Fe₃Co₄Ge (P4/mmm) | r²SCAN | 3d orbital population per Fe atom (occupied states): 6.6 | occupied Fe 3d band centre relative to EF: -3.67 eV | 3d orbital population per Co atom (occupied states): 7.8 | occupied Co 3d band centre relative to EF: -2.87 eV | 4s orbital population per Ge atom (occupied states): 1.5 | occupied Ge 4s band centre relative to EF: -10.23 eV
AgAu₅Sb₆ (C2/m) | r²SCAN | D(EF): 0.47 per eV per atom
Li₃YPu₂S₆ (C2/m) | r²SCAN | calculated minimum direct energy gap: 0.89 eV | calculated electronic band gap Eg with SOC included: 0.72 eV
ThO₂ (Fm3̄m) | HSE06 | calculated band gap: 6.12 eV [expt.: optical gap = 6.0 eV (approximate value)]
Hg₂AsF₆ (C2/m) | r2SCAN+rVV10 | bare Drude plasma energy: 3.45 eV | minimum Drude plasma frequency over polarization directions: 0.21 eV | lowest bulk plasmon energy: 3.54 eV | interband absorption onset energy: 7.01 eV | width of the transparency window above the plasmon: 3.47 eV | quasi-static Q_LSPR (−ε1/ε2) at 633 nm: 0.64
Ti₄Rh₃Pt₂ (C2/m) | r²SCAN | shear modulus μ: 60.3 GPa | Young modulus: 164 GPa | Poisson's coefficient ν: 0.36 | theoretical density: 10.9 g/cc | bulk modulus −V(∂P/∂V): 193 GPa | AU: 0.98
Mg₂TiGeN₄ (Pmn2₁) | r²SCAN | shear modulus μ: 72.4 GPa | Young modulus: 188 GPa | Poisson's coefficient ν: 0.30 | theoretical density: 3.87 g/cc | bulk modulus −V(∂P/∂V): 153 GPa | AU: 0.13
AgAuCl₂ (C2/m) | r2SCAN+rVV10 shifted to the HSE06 gap | n(0): 2.14 | optical dielectric constant: 4.59 | index of refraction n for 589 nm light: 2.21 | static electronic birefringence: 0.213 | Δn at 589 nm: 0.231 | Abbe number (νd): 21
hexagonal MnNiGe (P6₃/mmc) | r²SCAN | 3d orbital population per Mn atom (occupied states): 5.6 | occupied Mn 3d band centre relative to EF: -3.24 eV | 3d orbital population per Ni atom (occupied states): 8.9 | occupied Ni 3d band centre relative to EF: -2.38 eV | 4s orbital population per Ge atom (occupied states): 1.5 | occupied Ge 4s band centre relative to EF: -9.91 eV
Sc₃S₂ (R3̄m) | HSE06 | calculated band gap: 0.00 eV
Mg₃InGa₄ (Pmma) | r²SCAN | main component Vzz of the EFG tensor at In: 2.68 ×10²¹ V/m² | EFG asymmetry (In): 0.32 | size of the In NMR quadrupolar coupling CQ: 49.9 MHz | highest ν_NQR(In): 8.25 MHz
ScAg2Ga (P63/mmc) | r²SCAN | bare Drude plasma energy: 4.33 eV | minimum Drude plasma frequency over polarization directions: 3.14 eV | lowest bulk plasmon energy: 11.97 eV | solar absorptance of an opaque sample: 43 % | luminous transmittance of a 10 nm thick film: 24 % | width of the hyperbolic region: 0.00 eV
La2Ge (P-62m) | r²SCAN | ωp: 1.80 eV | RMS Fermi velocity: 2.31 ×10⁵ m/s | ρλ: 38.9 ×10⁻¹⁶ Ω m² | minimum unscreened plasma frequency: 1.49 eV | ωp,max: 2.29 eV | figure of merit ρλ along the optimal transport axis: 24.2 ×10⁻¹⁶ Ω m²
RhIr2Si2 (P-3m1) | r²SCAN | ωp: 6.21 eV | RMS Fermi velocity: 10.2 ×10⁵ m/s | ρλ: 13.4 ×10⁻¹⁶ Ω m² | minimum unscreened plasma frequency: 5.50 eV | ωp,max: 6.53 eV | figure of merit ρλ along the optimal transport axis: 12.0 ×10⁻¹⁶ Ω m²
Y₆PuO₁₂ (R3̄) | r²SCAN | minimum plutonium–oxygen bond distance d_min: 2.07 Å | minimum yttrium–oxygen bond distance d_min: 2.21 Å
YCoP (P6₃/mmc) | r²SCAN | μ0M: 0.12 T | spin polarisation P(EF): -24 %